Task: estimate the r²SCAN+rVV10 result for a freestanding (100)-oriented antipolar Pbca HfO2 thin film with a thickness of 6 cation layers (indexed on a 10.0 × 5.2 × 5.0 Å cell, with 1 HF taken up on each face per 26 Å² cell) (remark: not checked against measurements; sensitive to the arrangement of H; the k-mesh can miss a band edge).
Answer: ionisation energy (mean of both faces) 8.15 eV, electron affinity (mean of both faces) 3.38 eV and computed band gap (counting any surface states) 4.8 eV

Q: What does HSE06 on r²SCAN+rVV10 geometries give for a free-standing (101) slab of polar orthorhombic (Pca21) Hf0.5Zr0.5O2 with 8 cation layers (polar axis c, Hf and Zr in alternate planes, at -1.5% biaxial strain, with 1 × (OH⁻ added on the positive face and H⁺ added on the negative face) per 36 Å² cell) (remark: not checked against measurements; sensitive to the arrangement of H; the k-mesh can miss a band edge)?
A: The ionisation energy (polarization's positive face) is 6.94 eV, the ionisation energy (polarization's negative face) is 6.84 eV, the electron affinity (polarization's positive face) is 1.51 eV, the electron affinity (polarization's negative face) is 1.41 eV and the computed band gap (counting any surface states) is 5.4 eV.

Q: What does r²SCAN+rVV10 give for a free-standing (001) slab of polar orthorhombic (Pca21) ZrO2 with 8 cation layers (polar axis c, with 1 × (F⁻ added on the positive face and O replaced by F on the negative face) per 27 Å² cell) (remark: the same calculation in HSE06 missed its lab check; the k-mesh can miss a band edge)?
A: The ionisation energy (from the bulk band edge, polarization's positive face) is 6.63 eV and the ionisation energy (from the bulk band edge, polarization's negative face) is 7.56 eV.